Calculated properties

| Crystal | Case | Functional | Remark | Activation barrier from the separately adsorbed reactants [eV] |
|---|---|---|---|---|
| reaction Ir(MeCp)(cod)* + H* → Ir(cod)* + MeCpH* on Ir(100) | MeCpH: 1-methylcyclopentadiene, cod: 1,5-cyclooctadiene | r²SCAN+rVV10//rev-vdW-DF2 | the same calculation in rev-vdW-DF2 missed its lab check; the path may rise further; only an estimate, as no saddle converged | 0.03 |
| reaction Cu(hfac)2* + H* → Cu(hfac)* + Hhfac* on Al/Cu-terminated η2-CuAl(001) (axes b < c < a) | Hhfac: hexafluoroacetylacetone (enol), hfac: hexafluoroacetylacetonate | RPBE//rev-vdW-DF2 | - | 1.49 |
| reaction Rh(acac)(cod)* + O* → Rh(acac)* + cyclo[CH(O)CH2CH2CHCHCH2CH2CH]* on Rh(111) precovered with 7.6 O per nm² | 1.57 nm² cell, acac: acetylacetonate, cod: 1,5-cyclooctadiene | RPBE//rev-vdW-DF2 | the layer rearranges into a higher form than its reference, and a lower one may exist; the layer has a lower arrangement that the search missed; the barrier may be too high, as the path starts above the reactants' lowest state; the search may have missed a lower arrangement of the layer; the barrier may be too low, as DFT didn't follow the whole path; DFT didn't follow the whole path | 4.76 |
| Al(CH₃CH(CH₂)CH₃)2* + ZrCl₄* → Al(CH₃CH(CH₂)CH₃)2Cl* + ZrCl₃* at the Al-terminated D0_23-type ZrAl₃(110) surface | - | RPBE//rev-vdW-DF2 | further bonds break past the saddle | 1.10 |
| surface reaction Pt(acetylacetonate)* + O* → Pt(CH₃C(O)CHC(CH₂)O)* + OH* on Pt(111) | acac: acetylacetonate | optB88-vdW//rev-vdW-DF2 | the same calculation in rev-vdW-DF2 missed its lab check; the barrier may be too low, as DFT didn't follow the whole path | 1.12 |
| hfac* + H₂O₂* → Hhfac* + OOH* on Cu(111) | Hhfac: hexafluoroacetylacetone (enol), hfac: hexafluoroacetylacetonate | RPBE//rev-vdW-DF2 | a lower minimum lies just before the saddle | 0.02 |
| the reaction CoCl2* + SiCl3* → CoCl* + SiCl4* on Co/Si-terminated CoSi2(110) | - | RPBE//rev-vdW-DF2 | the saddle is only one stage's, and another may be higher; a much lower path may exist; DFT didn't follow the whole path | 2.07 |
| reaction iPr-dad* + O* → CH3CH(CH3)NCHCHNC(CH3)CH3* + OH* on Ni(111) | iPr-dad: 1,4-diisopropyl-1,4-diazabutadiene | r²SCAN+rVV10//rev-vdW-DF2 | the same calculation in rev-vdW-DF2 missed its lab check | 1.01 |
| reaction MoO₂F₂* + Si* → MoO₂F* + SiF* on Mo(110) precovered with 10.7 Si per nm² | lateral cell area: 1.12 nm² | rev-vdW-DF2 | this method missed its lab check on clean surfaces' barriers; the surface itself rearranges; an adsorbed state may be short-lived | 0.49 |
| step MoF₆* + SiI₃* → MoF₅* + SiFI₃* on the Si-terminated (101̄1) facet of hexagonal MoSi₂ | - | r²SCAN+rVV10//rev-vdW-DF2 | the same calculation in rev-vdW-DF2 missed its lab check; the surface itself rearranges; an adsorbate has partly split; a much lower path may exist; only an estimate, as no saddle converged; further bonds break past the saddle | 2.30 |
| reaction MoI₄* + H* → MoI₃* + HI* on Si-terminated Mo₃Si(110) precovered with 14.8 H per nm² | lateral cell area: 1.35 nm² | RPBE//rev-vdW-DF2 | the layer rearranges into a higher form than its reference, and a lower one may exist; an adsorbed state may be short-lived; the barrier may be far too high, as the path may not begin at the reactant's lowest pose; only an estimate, as no saddle converged | 2.20 |
| Ni(tmeda)Cl₂* + Al(CH₃)₂* -> Ni(tmeda)Cl* + Al(CH₃)₂Cl* on the Al-terminated (101̄1) surface of Ni₂Al₃ | tmeda: tetramethylethylenediamine | rev-vdW-DF2 | this method missed its lab check; a lower path, on which other bonds change too, may exist; a much lower path may exist | 1.36 |
| step TiCl₄* + SiH₃* → TiCl₃* + SiH₃Cl* on the Si/Ti-terminated (131) facet of C54-TiSi₂ (axes a < b < c) | - | rev-vdW-DF2 | this method missed its lab check; the saddle has no imaginary mode on a rigid slab; the barrier may be too low, as DFT didn't follow the whole path | 1.31 |
| reaction Ni(CH2CHCH2)(Cp)* + H* → Ni(Cp)* + CH3CHCH2* on Si-terminated NiSi2(111) precovered with 5.2 H per nm² | lateral cell area: 1.15 nm² | RPBE//rev-vdW-DF2 | the barrier may be too high, as the path starts above the reactants' lowest state; a lower path, on which other bonds change too, may exist; the path may rise further; only an estimate, as no saddle converged | 1.74 |
| Langmuir–Hinshelwood reaction between Al(CH₃CH(CH₂)CH₃)2* and RuF₅* yielding Al(CH₃CH(CH₂)CH₃)2F* and RuF₄* on the Al/Ru-terminated RuAl(110) slab | - | r²SCAN+rVV10//rev-vdW-DF2 | the same calculation in rev-vdW-DF2 missed its lab check; a lower minimum lies just before the saddle; the slab's lower magnetic state isn't used | 0.36 |
| reaction SiCl* + H* → HCl* + Si* on Ni-terminated δ-Ni2Si(100) (axes b < a < c) precovered with 15.3 Si per nm² | lateral cell area: 1.05 nm² | r²SCAN+rVV10//rev-vdW-DF2 | the same calculation in rev-vdW-DF2 missed its lab check on clean surfaces' barriers; the surface itself rearranges; the barrier may be too high, as the path starts above the reactants' lowest state | 1.95 |